DFT results

an extra La atom in amorphous Y2Si2O7, charge +2, Fermi level at mid-gap, mean over cells' lowest sites | DD-PBE0 on r²SCAN geometries (remark: not checked against measurements; a learned potential made the glass; charge or spin leaves the guest in some cells) | insertion energy relative to an isolated La atom: -7.06 eV
Ag atom inserted into amorphous Ta2O5, charge +1, Fermi level at mid-gap, mean over cells' lowest sites | PBEsol on r²SCAN geometries (remark: not checked against measurements; a learned potential made the glass; the glass settled further in some cells) | heat of solution relative to bulk Ag: 0.56 eV | insertion energy relative to an isolated Ag atom: -2.52 eV
amorphous SiO2 with one OH group to six Si (modelled as Si36O75H6), one NO molecule, at one cell's lowest site, centred 3.14 Å from the nearest atom of the undisturbed glass, closest contact N to O 2.90 Å | rev-vdW-DF2 on r²SCAN+rVV10 geometries (remark: not checked against measurements; the glass is a bond-switching model; the search can miss sites where the gas takes an electron or reacts) | solution energy (relative to the free gas, negative if bound): -0.31 eV
extra Co atom in amorphous phosphosilicate with eight Si per P, charge 0, mean over cells' lowest sites | PBEsol on r²SCAN geometries (remark: not checked against measurements; the glass is a bond-switching model) | heat of solution relative to bulk Co: 3.45 eV | insertion energy relative to an isolated Co atom: -2.37 eV
titanium carbide (Fm-3m, No. 225), Os at the C position | optB86b-vdW on r²SCAN geometries (remark: not checked against measurements) | heat of solution of osmium (references: bulk Os, diamond-phase carbon): 6.99 eV
ditungsten carbide (P-31m, No. 162), bound F–vacancy pair, with the vacancy on the W site,, F next to 3 W and 1 C, including the vacancy's formation, F taken from HF with release of H2, removed W referred to the pure element | r²SCAN (remark: not checked against measurements) | E_sol (no ZPE): 2.16 eV | solution energy E_sol including zero-point energy: 2.11 eV
Ti2CN (I41/amd), Ni on C's site, an ordered alloy | PBEsol on r²SCAN geometries (remark: not checked against measurements) | heat of solution of nickel (references: bulk Ni, diamond-phase carbon): 3.31 eV
pentatitanium trisilicide (P63/mcm, No. 193), Os at the Ti position, the lowest of the inequivalent sites | PBEsol on r²SCAN geometries (remark: not checked against measurements) | solution energy of Os relative to bulk Os and bulk Ti: 0.21 eV
TiSi (Pnma), In on Ti's site, rich limits set by the pure elements or spontaneous vacancies, ignoring other compounds | r²SCAN (remark: not checked against measurements) | defect formation energy of dissolved In, Ti-rich chemical potentials, bulk In reference: 4.28 eV | defect formation energy of dissolved In, Si-rich chemical potentials, bulk In reference: 2.67 eV
dimolybdenum carbide (Pbcn, No. 60), Sb at the Mo position | r²SCAN (remark: not checked against measurements) | solution energy of Sb relative to bulk Sb and bulk Mo: 4.08 eV
ScAl (Pm-3m), Ti on Sc's site, rich limits set by the pure elements or spontaneous vacancies, ignoring other compounds | optB86b-vdW on r²SCAN geometries (remark: not checked against measurements) | defect formation energy of dissolved Ti, Sc-rich chemical potentials, bulk Ti reference: 0.61 eV | defect formation energy of dissolved Ti, Al-rich chemical potentials, bulk Ti reference: -0.34 eV
rhodium silicide (Pnma, No. 62), Fe at the Si position | optB86b-vdW on r²SCAN geometries (remark: not checked against measurements) | solution energy of Fe relative to bulk Fe and bulk Si: 2.75 eV